First-principles data

With r2SCAN+rVV10, we obtain for the (001) surface of Cs5RbPtTe2 [Amm2] a surface energy per unit area of 0.29 J m-2.
With r²SCAN, we obtain for cubic SnO (tin oxide) [P2_13] a net magnetic moment μ of 0.00 μ_B/atom.
With HSE06, we obtain for monoclinic B2Ca2EuO6 [C2/c] a theoretical smallest direct gap of 2.84 eV and a theoretical Eg (with SOC) of 2.68 eV.
Calculations on rhombohedral Ba8Zr3Ta4O24 (barium zirconium tantalum oxide) [R-3m] with r²SCAN yield a net magnetic moment μ of 0.00 μ_B/atom.